crystal	space group	functional	result
Sc3Ir4Sn	R-3m	DFT-r2SCAN	mean onsite force constant of the scandium atoms 168 N/m; mean onsite force constant of the iridium atoms 144 N/m; mean onsite force constant of the tin atoms 168 N/m
Bi2MnSnO6	R3, No. 146	r²SCAN+U	mean onsite force constant of the bismuth atoms 178 N/m; mean onsite force constant of the manganese atoms 135 N/m; mean onsite force constant of the tin atoms 400 N/m; mean onsite force constant of the oxygen atoms 152 N/m
InAlN2	Pmc21	DFT-r2SCAN	mean onsite force constant of the indium atoms 259 N/m; mean onsite force constant of the aluminum atoms 315 N/m; mean onsite force constant of the nitrogen atoms 279 N/m
V3S	P42/nbc	DFT-r2SCAN	mean onsite force constant of the vanadium atoms 189 N/m; mean onsite force constant of the sulfur atoms 228 N/m
CoGaAlO4	P41, No. 76	r²SCAN+U	mean onsite force constant of the cobalt atoms 227 N/m; mean onsite force constant of the gallium atoms 330 N/m; mean onsite force constant of the aluminum atoms 309 N/m; mean onsite force constant of the oxygen atoms 254 N/m
dysprosium ruthenate	Fd-3m, No. 227	DFT-r2SCAN	mean onsite force constant of the dysprosium atoms 198 N/m; mean onsite force constant of the ruthenium atoms 447 N/m; mean onsite force constant of the oxygen atoms 205 N/m
Ba2Nb2O7	C2/m, No. 12	DFT-r2SCAN	mean onsite force constant of the barium atoms 101 N/m; mean onsite force constant of the niobium atoms 735 N/m; mean onsite force constant of the oxygen atoms 211 N/m
Sc2Rh4ZnGa	P4/mmm, No. 123	DFT-r2SCAN	mean onsite force constant of the scandium atoms 150 N/m; mean onsite force constant of the rhodium atoms 144 N/m; mean onsite force constant of the zinc atoms 107 N/m; mean onsite force constant of the gallium atoms 116 N/m
K2MoO2(P2O7)	C2/c, No. 15	DFT-r2SCAN	mean onsite force constant of the potassium atoms 36 N/m; mean onsite force constant of the molybdenum atoms 791 N/m; mean onsite force constant of the phosphorus atoms 1013 N/m; mean onsite force constant of the oxygen atoms 344 N/m
Na3FeS3	P21/c, No. 14	DFT-r2SCAN	mean onsite force constant of the sodium atoms 33 N/m; mean onsite force constant of the iron atoms 196 N/m; mean onsite force constant of the sulfur atoms 102 N/m
Sr2Ru3O8	C2/m, No. 12	DFT-r2SCAN	mean onsite force constant of the strontium atoms 121 N/m; mean onsite force constant of the ruthenium atoms 468 N/m; mean onsite force constant of the oxygen atoms 190 N/m
CaMg2Ti2O7	Cmc21, No. 36	DFT-r2SCAN	mean onsite force constant of the calcium atoms 147 N/m; mean onsite force constant of the magnesium atoms 155 N/m; mean onsite force constant of the titanium atoms 339 N/m; mean onsite force constant of the oxygen atoms 200 N/m
K2CuVS4	Fddd, No. 70	r²SCAN+rVV10	mean onsite force constant of the potassium atoms 27 N/m; mean onsite force constant of the copper atoms 100 N/m; mean onsite force constant of the vanadium atoms 400 N/m; mean onsite force constant of the sulfur atoms 139 N/m
barium calcium tungstate	I4/m, No. 87	DFT-r2SCAN	mean onsite force constant of the barium atoms 86 N/m; mean onsite force constant of the calcium atoms 177 N/m; mean onsite force constant of the tungsten atoms 586 N/m; mean onsite force constant of the oxygen atoms 183 N/m
chromium(III) selenide	P-31c, No. 163	DFT-r2SCAN	mean onsite force constant of the chromium atoms 149 N/m; mean onsite force constant of the selenium atoms 123 N/m
hafnium selenite	P21/c, No. 14	DFT-r2SCAN	mean onsite force constant of the hafnium atoms 366 N/m; mean onsite force constant of the selenium atoms 562 N/m; mean onsite force constant of the oxygen atoms 244 N/m